DFT-PBEsol run on Ba2TiSnO6 (Fm-3m, No. 225), at 6 GPa finished: lowest optical phonon at the zone centre (negative if imaginary) = 124.0 cm⁻¹, mean lattice thermal conductivity at 300 K = 9.216 W/(m K), mean lattice thermal conductivity at 300 K with a single isotope of each element = 9.338 W/(m K)
hybrid DFT (HSE06) run on ZrZnIn2 (P4/mmm, No. 123), at 1.5 GPa finished: lowest optical phonon at the zone centre (negative if imaginary) = 111.4 cm⁻¹
DFT-PBEsol run on Cs2TiSe3 (Cmcm, No. 63) finished: lowest optical phonon at the zone centre (negative if imaginary) = 32.22 cm⁻¹
DFT-PBEsol run on Na2LaO6I (R-3, No. 148), +1% biaxial strain in the (11-20) plane finished: lowest optical phonon at the zone centre (negative if imaginary) = 82.79 cm⁻¹, mean electronic relative permittivity = 3.731, long-wavelength refractive index (mean over directions) = 1.932
DFT-PBEsol run on ordered Sc0.5Al0.5N (P-4m2, No. 115), at 6 GPa finished: lowest optical phonon at the zone centre (negative if imaginary) = 266.8 cm⁻¹, mean lattice thermal conductivity at 300 K = 86.29 W/(m K), lattice thermal conductivity across the c axis at 300 K = 102.4 W/(m K), lattice thermal conductivity along the c axis at 300 K = 53.99 W/(m K), mean lattice thermal conductivity at 300 K with a single isotope of each element = 86.36 W/(m K)
rVV10 run on alpha-AuO2F6, at 4 GPa finished: lowest optical phonon at the zone centre (negative if imaginary) = 126.1 cm⁻¹
DFT-PBEsol run on BeZn2S3 (Imm2, No. 44), at 3 GPa finished: lowest optical phonon at the zone centre (negative if imaginary) = 89.41 cm⁻¹, mean electronic relative permittivity = 5.880, long-wavelength refractive index (mean over directions) = 2.425
DFT (r2SCAN) run on Sr2CuInO3S (P4/nmm), +0.8% biaxial strain in the (001) plane finished: lowest optical phonon at the zone centre (negative if imaginary) = -49.49 cm⁻¹
DFT-PBEsol run on Si2CN4 (Aea2, No. 41), -1% biaxial strain in the (001) plane finished: lowest optical phonon at the zone centre (negative if imaginary) = 71.65 cm⁻¹, mean electronic relative permittivity = 3.566, long-wavelength refractive index (mean over directions) = 1.888
DFT (r2SCAN) run on Sb2ScAlO6 (R3m, No. 160), +2.25% shear strain between [1-100] and [0001] finished: lowest optical phonon at the zone centre (negative if imaginary) = 69.66 cm⁻¹, mean electronic relative permittivity = 4.524, long-wavelength refractive index (mean over directions) = 2.127
hybrid DFT (HSE06) run on ordered Rb0.5Cs0.5PbAs (C2/m, No. 12) finished: lowest optical phonon at the zone centre (negative if imaginary) = 30.20 cm⁻¹
DFT-PBEsol run on SrPbHf2O6 (Imm2), +2% uniaxial strain along [001] finished: lowest optical phonon at the zone centre (negative if imaginary) = 43.00 cm⁻¹, mean electronic relative permittivity = 5.414, long-wavelength refractive index (mean over directions) = 2.327